Computed values

| crystal | symmetry | case | theory | result |
|---|---|---|---|---|
| BiSbSeTe2 | - | As substituting for Te (site 2 of 4) in a sheet, 1 in 8 | PBE | length of lattice vector a 4.245 angstrom; b lattice parameter 7.382 angstrom; geometric thickness (center to center of the outermost atoms) 7.441 angstrom; mean dopant–neighbour distance over the 6 closest atoms 3.044 angstrom; relative change in area per atom -1.139 % |
| Al3 Ga1 P2 Sb2 | P-4m2, tetragonal | substitutional sulfur on the phosphorus site, site fraction 1/8 | PBE | length of lattice vector a 4.182 angstrom; unit-cell edge length c 11.48 angstrom; mean dopant–neighbour distance over the 4 closest atoms 2.491 angstrom; per-atom volume change ΔV/V_0 0.006 % |
| AlIn3Sb2Bi2 | Fmm2 | - | PBE+D3(BJ) | length of lattice vector a 9.569 angstrom; b lattice parameter 9.595 angstrom; unit-cell edge length c 9.673 angstrom; crystal density 7.724 g cm⁻³; average distance from each atom to its closest neighbor 2.934 angstrom; average interlayer spacing 4.837 angstrom |
| Al1 As1 Te2 Zr2 | P-4m2, tetragonal | substitutional gallium on the aluminum site, site fraction 1/4 | PBE | length of lattice vector a 3.797 angstrom; unit-cell edge length c 9.423 angstrom; mean dopant–neighbour distance over the 8 closest atoms 2.799 angstrom; per-atom volume change ΔV/V_0 -0.135 % |
| As2 Ga1 In3 Sb2 | Cm, monoclinic | - | PBE | length of lattice vector a 7.695 angstrom; b lattice parameter 4.454 angstrom; unit-cell edge length c 14.78 angstrom; crystal density 5.377 g cm⁻³; average distance from each atom to its closest neighbor 2.670 angstrom; mean bond length at the Ga site for 4-fold coordination 2.659 angstrom |
| Ga1 Ni2 Sb1 | Pmn2_1, orthorhombic | - | PBEsol | length of lattice vector a 3.665 angstrom; b lattice parameter 5.513 angstrom; unit-cell edge length c 5.834 angstrom; crystal density 8.701 g cm⁻³; average distance from each atom to its closest neighbor 2.421 angstrom; minimum interatomic distance 2.383 angstrom |
| Ga1 In1 P2 | P3m1, trigonal | - | PBEsol | length of lattice vector a 7.988 angstrom; unit-cell edge length c 6.551 angstrom |
| Al2 As2 Ga1 P1 | P3m1, trigonal | - | PBEsol | length of lattice vector a 3.964 angstrom; unit-cell edge length c 9.698 angstrom; crystal density 3.832 g cm⁻³; average distance from each atom to its closest neighbor 2.411 angstrom; minimum interatomic distance 2.375 angstrom |